DFT results

HSE06 gives Fe on Sc's site in cubic Sc2O3 in Ia-3 (on the 8a site with 6 O neighbours at a mean 2.12 Å) (remark: less sure for a partly filled d or f shell; a charge may not be stable; the host's gap may be too narrow; this method missed its lab check) a (2+/+) thermodynamic transition level above the valence band edge of 0.71 eV, a (2+/+) thermodynamic transition level below the conduction band edge of 5.00 eV, a (+/0) thermodynamic transition level above the valence band edge of 0.93 eV and a (+/0) thermodynamic transition level below the conduction band edge of 4.78 eV.

r2SCAN+rVV10 gives a shorted metal-ferroelectric-metal structure of Pca2_1 Hf₀.₅Zr₀.₅O₂(001) with Ti-terminated TiN(111) as top and bottom electrodes (8 cation planes thick, ordered alloy, rock-salt TiN strained to fit the film, abrupt single-domain model, polarization counted from cubic fluorite, polarized from bottom to top, with one added O atom between cation planes 6 and 7 from the bottom, one per 79 Å², neutral cell) (remark: not checked against measurements; the film became distorted at an interface) a post-relaxation distance from the extra O to its nearest Zr of 2.11 angstrom, a distance from the added O to the nearest O (after relaxation) of 2.35 Å and a post-relaxation distance from the extra O to its nearest Hf of 2.08 angstrom.

r2SCAN on r2SCAN+rVV10 geometries predicts that a Cl atom (in ClF; bonded to F) of reacted ClF3 (split into ClF2 (on Hf) and F (on Hf)) on a-HfO₂ with F coverage of 6.7 nm⁻² (adsorbate coverage of 0.84 per nm²) (remark: one small patch, and a learned potential made the glass; the surface is metastable, as it has a lower form; other products may be lower; less sure, as electrons probably drifted into a level that the hole pulls down) has a final-state partial charge on Cl from Bader analysis, including the charge of the core hole of 0.72 e and an extra electrons in the adsorbate's Bader volumes with the core hole relative to the ground state (overestimate of charge transfer) of 0.35.

HSE06 on r2SCAN geometries predicts that an O atom (bonded to 3 In and 1 Ga; 3.98 Å from the defect) at interstitial H (charge +1; as a hydroxyl; nearest metals Zn at 2.4 Å, Zn at 2.4 Å, In at 2.7 Å, In at 2.9 Å and Ga at 3.0 Å) in amorphous InGaZnO_x (In/Ga/Zn molar ratio 3/1/1) (remark: such values missed their lab check; a learned potential made the glass) has a C_Q (e²qQ/h) of ¹⁷O of -1.80 MHz.

r2SCAN on HSE06 geometries gives Ru_Ti in rutile titania (charge +2, spin 1, about C2 symmetry, nucleus: O with 3 Ti at 1.93 to 1.99 Å, 3.98 Å from the atom with the most spin, mean of 2 alike) (remark: in a test radical the isotropic part was over 25% off the all-electron value) an isotropic ¹⁷O HFCC of -0.68 MHz and an anisotropic part b of the ¹⁷O hyperfine interaction (A∥ = a_iso + 2b) of -0.54 MHz.

transition-state theory on r2SCAN+rVV10 with rev-vdW-DF2's prefactor predicts that a single Sb adatom on the bare Ti termination of TiN(111) (remark: this method missed its lab check on barriers; the program warned about an electronic state; the slab's magnetism may be an artefact) has an adatom hop rate per path along the easy diffusion direction at 25 °C of 5.3e+09 s⁻¹, an adatom hop rate per path along the easy diffusion direction at 100 °C of 1.6e+10 s⁻¹ and an adatom hop rate per path along the easy diffusion direction at 250 °C of 5.6e+10 s⁻¹.

PBEsol ΔSCF on r2SCAN+rVV10 geometries predicts that a surface Si atom (bonded to 3 Si, and to C of the adsorbate; 0.2 Å above the adsorbate-free surface's top heavy atom) beside reacted GaMe3 (split into C2H6Ga (on Si) and CH3 (on Si)) on adsorbate-free Si(111) (2×2) surface with adatoms and rest atoms (adsorbate coverage of 0.65 per nm²) (remark: its lab check passed, but had no case like this; the real surface's full reconstruction is left out; other products may be lower) has a binding energy Eb of the silicon 2p3/2 level with respect to the vacuum level of the surface without adsorbates (calibrated to one measured line) of 104.71 eV and a Si 2p3/2 CLS relative to the substrate component of 0.48 eV.

rev-vdW-DF2 predicts that the band of the Si-O stretch of OH bonded to Si (the higher in wavenumber of 2 such; one mode per cell) at the reacting site after the step O-Ru(C5H5)(CO)2* + H2O → O-Ru(OH)(CO)2* + CpH (earlier: RuCpEt(CO)2 binds at O-H and loses Et as C2H6) on α-cristobalite SiO2(101) with 4.9 single silanols per nm² (1.6 nm² cell) (remark: the product may have lower forms) has a mean length of the bonds involved in the stretch of 1.625 angstrom.